* Ca3Cl3P [Pm-3m]: LDA bulk modulus 50 GPa
* Mo2Ta [I4/mmm]: EAM (force field) bulk modulus 238 GPa
* rock-salt CsF [Fm-3m], at 3 GPa: PBE bulk modulus 35 GPa; vs measured: CsF (NaCl structure, Fm-3m) at ambient pressure: bulk modulus = 23.89 GPa (298 K, from single-crystal elastic constants)
* L10 PdZn [P4/mmm]: PET-OMAD-S (machine-learned potential) bulk modulus 153 GPa
* NSc4Se3 [Pm-3m]: PBEsol bulk modulus 107 GPa
* ZrTe [P-6m2]: PBEsol bulk modulus 105 GPa
* GaHSnSr [P3m1], +1.6% biaxial strain in the (0001) plane: PBEsol bulk modulus 39 GPa
* Nb2W3 [R-3m]: r2SCAN bulk modulus 256 GPa
* ordered Mg0.25Cd0.75Te [Cm]: PET-OMAD-S (machine-learned potential) bulk modulus 39 GPa
* LiAu3 [Pm-3m]: PBEsol bulk modulus 131 GPa
* Pd2Si2Sr [I4/mmm]: PBEsol bulk modulus 103 GPa
* face-centered cubic Pd, at 4 GPa: PBEsol bulk modulus 225 GPa; vs measured: Pd (fcc, Fm-3m) at ambient pressure: bulk modulus = 180.8 GPa